First-principles data

Crystal; Method; Remark; Adatom energy at the step bottom relative to the terrace [eV]
isolated Ru adatom at the B-type step of Ru(0001), triangular microfacet, with every third step-edge site occupied by Ni; r2SCAN+rVV10; "the program warned about an electronic state; functionals disagree on its spin; the slab's magnetism may be an artefact; the added element's arrangement is assumed"; -0.611
isolated Ta adatom at the B-type step (triangular microfacet) on Rh(111); r2SCAN+rVV10; "the adatom is metastable, as it's lower once it enters or rearranges the surface; the slab's magnetism may be an artefact"; -1.007